Formula & Space group & Theory & Remark & Result \\
\hline
Ge₄SiS₆ & Cc & G0W0 with spin-orbit coupling & - & calculated band gap 2.42 eV \\
Os₃Te₈ & R3̄ & DFT-r2SCAN & - & density 9.60 g/cm³; energy above competing phases 89 meV/atom; cohesive energy 3.90 eV/atom; states at Fermi level 0.53 per eV per atom \\
Cu₄Al₃(010) surface & Pm & DFT-r2SCAN & on the CuAl side of (010), next to Al, at a higher saddle than the lowest, with the bond at 1.23 Å & transition-state energy for splitting N2 in r2SCAN 0.629 eV \\
CdAlSbSe & R3m & DD-RSH-CAM with spin-orbit coupling & - & calculated excess of the least direct gap over the band gap by DD-RSH-CAM 0.00 eV \\